DFT results

| Crystal | Space group | experiment | Functional | Result |
|---|---|---|---|---|
| orthorhombic CdTe | Pbca | CdTe (zincblende, F-43m): hole mass 0.66 m_e | r2SCAN+rVV10 | electron DOS effective mass 0.13 mₑ; effective density of states in the conduction band at room temperature 1.1e+18 cm^-3; energy offset of the second conduction band from the first 0.35 eV; effective mass of holes 0.51 mₑ; valence band DOS mass 0.66 mₑ; effective valence band density of states (300 K) 1.3e+19 cm^-3 |
| triclinic BiScS2 | P1 | - | r2SCAN+rVV10 | electron DOS effective mass 1.3 mₑ; effective density of states in the conduction band at room temperature 3.7e+19 cm^-3; energy offset of the second conduction band from the first 0.35 eV; effective mass of holes 0.25 mₑ; valence band DOS mass 0.70 mₑ; effective valence band density of states (300 K) 1.5e+19 cm^-3 |
| rhombohedral Ba3In2(HPO3)6 | R-3 | - | r²SCAN | electron DOS effective mass 1.0 mₑ; effective density of states in the conduction band at room temperature 2.5e+19 cm^-3; energy offset of the second conduction band from the first 0.40 eV; effective mass of holes 4.4 mₑ; valence band DOS mass 3.4 mₑ; effective valence band density of states (300 K) 1.6e+20 cm^-3 |
| triclinic Ba9Nb2O(CN2)N8 | P-1 | - | r²SCAN | electron DOS effective mass 2.4 mₑ; effective density of states in the conduction band at room temperature 9.1e+19 cm^-3; energy offset of the second conduction band from the first 0.02 eV; effective mass of holes 14 mₑ; valence band DOS mass 11 mₑ; effective valence band density of states (300 K) 9.3e+20 cm^-3 |
| monoclinic Cs2KUTe4 | P2/m | - | r2SCAN+rVV10 | electron DOS effective mass 6.6 mₑ; effective density of states in the conduction band at room temperature 4.2e+20 cm^-3; energy separation to the next conduction band of the same spin 0.06 eV; effective mass of holes 1.2 mₑ; valence band DOS mass 1.2 mₑ; effective valence band density of states (300 K) 3.1e+19 cm^-3 |
| triclinic C8H30N4O12P4 | P-1 | - | r2SCAN+rVV10 | electron DOS effective mass 2.8 mₑ; effective density of states in the conduction band at room temperature 1.1e+20 cm^-3; energy offset of the second conduction band from the first 0.45 eV; effective mass of holes 10 mₑ; valence band DOS mass 11 mₑ; effective valence band density of states (300 K) 9e+20 cm^-3 |
| C12H11N3OS | P-1 | - | r2SCAN+rVV10 | electron DOS effective mass 2.7 mₑ; effective density of states in the conduction band at room temperature 1.1e+20 cm^-3; energy offset of the second conduction band from the first 0.10 eV; effective mass of holes 6.0 mₑ; valence band DOS mass 4.5 mₑ; effective valence band density of states (300 K) 2.4e+20 cm^-3 |
| rhombohedral Tl4Pm3BiS8 | R-3m | - | r2SCAN+rVV10 | electron DOS effective mass 0.76 mₑ; effective density of states in the conduction band at room temperature 1.6e+19 cm^-3; energy offset of the second conduction band from the first 0.00 eV; effective mass of holes 0.38 mₑ; valence band DOS mass 0.39 mₑ; effective valence band density of states (300 K) 6.1e+18 cm^-3 |
| monoclinic CaCo(SO4)2 | C2/m | - | r2SCAN+U | electron DOS effective mass 36 mₑ; effective density of states in the conduction band at room temperature 5.5e+21 cm^-3; energy separation to the next conduction band of the same spin 0.97 eV; effective mass of holes 28 mₑ; valence band DOS mass 14 mₑ; effective valence band density of states (300 K) 1.2e+21 cm^-3 |
| orthorhombic Ca3PbF2 | Cmcm | - | r²SCAN | electron DOS effective mass 0.95 mₑ; effective density of states in the conduction band at room temperature 2.3e+19 cm^-3; energy offset of the second conduction band from the first 0.00 eV; effective mass of holes 1.5 mₑ; valence band DOS mass 3.9 mₑ; effective valence band density of states (300 K) 1.9e+20 cm^-3 |
| rhombohedral RbNaTlBi | R3m | - | r2SCAN+rVV10 | electron DOS effective mass 1.1 mₑ; effective density of states in the conduction band at room temperature 3e+19 cm^-3; energy offset of the second conduction band from the first 0.82 eV; effective mass of holes 0.54 mₑ; valence band DOS mass 2.0 mₑ; effective valence band density of states (300 K) 7.1e+19 cm^-3 |
| tetragonal BeTe | P42/mnm | - | r²SCAN | electron DOS effective mass 0.69 mₑ; effective density of states in the conduction band at room temperature 1.4e+19 cm^-3; energy offset of the second conduction band from the first 1.62 eV; effective mass of holes 0.58 mₑ; valence band DOS mass 1.3 mₑ; effective valence band density of states (300 K) 3.9e+19 cm^-3 |
| Na2CdGeS4 | I-4 | - | r2SCAN+rVV10 | electron DOS effective mass 0.32 mₑ; effective density of states in the conduction band at room temperature 4.5e+18 cm^-3; energy offset of the second conduction band from the first 1.39 eV; effective mass of holes 1.3 mₑ; valence band DOS mass 1.3 mₑ; effective valence band density of states (300 K) 3.9e+19 cm^-3 |
| K3Y3ZrSe8 | R-3m | - | r2SCAN+rVV10 | electron DOS effective mass 0.81 mₑ; effective density of states in the conduction band at room temperature 1.8e+19 cm^-3; energy offset of the second conduction band from the first 0.12 eV; effective mass of holes 0.70 mₑ; valence band DOS mass 1.6 mₑ; effective valence band density of states (300 K) 5.1e+19 cm^-3 |
| RbCdPdBr6 | C2 | - | r2SCAN+rVV10 | electron DOS effective mass 10 mₑ; effective density of states in the conduction band at room temperature 8.3e+20 cm^-3; energy separation to the next conduction band of the same spin 0.02 eV; effective mass of holes 27 mₑ; valence band DOS mass 10 mₑ; effective valence band density of states (300 K) 8e+20 cm^-3 |
| C12H4Cl8CrN2 | C2/c | - | r2SCAN+rVV10 | electron DOS effective mass 5.4 mₑ; effective density of states in the conduction band at room temperature 3.2e+20 cm^-3; energy offset of the second conduction band from the first 0.00 eV; effective mass of holes 6.6 mₑ; valence band DOS mass 6.3 mₑ; effective valence band density of states (300 K) 4e+20 cm^-3 |